Computed values

We ran OFR2 on a (110) film of OsAl (roughly 11 Å in thickness, outermost Os sites occupied by Ru) and found that its density of states N(E) averaged over approximately E_F ± 0.2 eV is 0.888 states/eV per atom.
When the (100) surface of AgSn4Se5 in I4/m (9.2 Å film) is calculated with PBEsol, the density of states N(E) averaged over approximately E_F ± 0.2 eV is 0.308 states/eV per atom.
When the Au6CuAl2 (010) surface in Fmmm, No. 69 (11.2 Å thick film) is calculated with BEEF-vdW, the density of states N(E) averaged over approximately E_F ± 0.2 eV is 0.304 states/eV per atom.
We ran PBEsol on In4GaAs4N in I4/m and found that its calculated band gap is 0.00 eV.
We ran PBEsol on the V_Be× defect in SrBe2PAs in I4mm, No. 107 (simulation box of 25 atoms) (remark: doubtful) and found that its net spin magnetisation per cell is 0.049 μ_B.
We ran PBEsol on CsK5S6 in Amm2, No. 38 and found that its volume per atom is 31.0 Å³/atom.
We ran r2SCAN on CaPtH4 in Immm, No. 71 and found that its calculated band gap is 1.50 eV.
When the Cr_W defect in a sheet of ordered W0.5Mo0.5Te2 (1/6 substitution) is calculated with r2SCAN, the cell parameter a is 3.557 Å, the lattice parameter b is 6.162 Å, the distance between the outermost atomic planes is 3.604 Å, the ⟨d_NN⟩ (dopant site, 6-fold coordination) is 2.645 Å and the per-atom area change ΔA/A_0 is -0.293 %.
When Mo2C in I4/mcm is calculated with r²SCAN+rVV10, the calculated band gap is 0.00 eV. Experimentally, Mo2C (phase not stated) has a band gap of 0 eV (a metal, no gap).
When neutral vanadium on the germanium site (6-fold site) in V10Ge7 in P-31m, No. 162 (simulation box of 34 atoms) is calculated with HSE06, the density of states N(E) averaged over approximately E_F ± 0.4 eV is 0.485 states/eV per atom.
We ran PBEsol on Rh4NiZnIn2 in P4/mmm, No. 123 and found that its density of states N(E) averaged over approximately E_F ± 0.4 eV is 0.731 states/eV per atom, its spin polarisation in the vicinity of the Fermi level is -35.58 % and its highest spin moment of any atom is 0.892 μ_B.
We ran r²SCAN+rVV10 on SnPtTe4 in P-1 and found that its volume per atom is 29.1 Å³/atom.
We ran HSE06 on ZnHgSeTe in C2 and found that its calculated band gap is 0.87 eV.
We ran PBEsol+D3(BJ) on a sheet of BiSb5SeTe8 in Cm, No. 8 (2 monolayers) (remark: doubtful) and found that its E_vac − E_VBM is 4.80 eV.
We ran PBEsol on the Pd2AuBi4 (10-11) surface in R-3m, No. 166 (3.9 Å thick film) and found that its surface energy per unit area is 0.42 J m-2.
When the (110) surface of Cd2SeTe in Pmn21 (8.0 Å film) is calculated with TPSS (remark: doubtful: it includes the strain energy of another functional's geometry), the surface energy per unit area is 0.42 J m-2.
We ran r2SCAN on Mg3ZnMo4O16 in C2 and found that its volume per atom is 10.9 Å³/atom.
When InGa3S4 in Cm is calculated with HSE06+D3(BJ), the calculated band gap is 2.11 eV.
We ran r²SCAN+rVV10 on the Y_Zn× defect in YInZnS3 in Cmcm, No. 63 (simulation box of 36 atoms) and found that its net spin magnetisation per cell is 1 μ_B and its highest spin moment of any atom is 0.109 μ_B.
When V4Ni2Pd in Cmmm is calculated with RPA@r²SCAN, the formation energy per atom is -0.14 eV/atom.
We ran r2SCAN on the (0001) surface of Ni3AuSb8 in R-3 (10.9 Å film) and found that its avg. NN distance r_NN is 2.540 Å, its film thickness t from the outermost nuclear positions is 9.773 Å and its shortest interatomic distance d_min is 2.479 Å.
When LiRhSe2 in P-3m1, No. 164 is calculated with N12 (remark: doubtful), the electron effective mass is 0.26 m_e.
When a sheet of NpO2F2 in R-3m (2 layers) is calculated with HSE06+D3(BJ), the total magnetic moment per atom is 0.20 μB per atom.
When the Sc_Ba× defect in BaScP in P4/nmm, No. 129 (24-atom supercell, elemental reference states) is calculated with PBEsol, the defect formation enthalpy ΔH_f is 1.12 eV.
When the IrNiO4 (001) surface in P2/c, No. 13 (5.0 Å thick film) is calculated with HSE06, the total magnetic moment per atom is 0.17 μB per atom.
We ran TPSS on ordered Mg2Zn0.5Cd0.5Zr2 in Cmmm, No. 65 (remark: doubtful: it includes the strain energy of another functional's geometry) and found that its formation energy per atom is -0.06 eV/atom.
When a (111) film of EuPd3 (roughly 7 Å in thickness, outermost Eu sites occupied by Sc) is calculated with PBEsol, the total magnetic moment per atom is 0.53 μB per atom.
We ran PET-OMAD-S (machine-learned potential) on the Y3Zn2Ga (110) surface in P4/mmm, No. 123 (9.9 Å thick film) and found that its surface energy per unit area is 1.03 J m-2.
When neutral vanadium on the titanium site in TiTaV2O6 in R3, No. 146 (40-atom supercell, elemental reference states) is calculated with r²SCAN+rVV10, the defect formation enthalpy ΔH_f is 1.27 eV.
When SrMg4AgZn2 in R-3m, No. 166 is calculated with r²SCAN-L, the density of states N(E) averaged over approximately E_F ± 0.4 eV is 0.428 states/eV per atom.
When a neutral Ti-on-Ni antisite in TiPdNiAl in F-43m (32-atom cell) is calculated with r2SCAN, the density of states N(E) averaged over approximately E_F ± 0.4 eV is 0.676 states/eV per atom, the spin polarisation in the vicinity of the Fermi level is -3.90 %, the net spin magnetisation per cell is 4.409 μ_B and the highest spin moment of any atom is 1.404 μ_B.
When MgMnF4 in P21/c, No. 14 is calculated with PBEsol, the highest spin moment of any atom is 4.307 μ_B.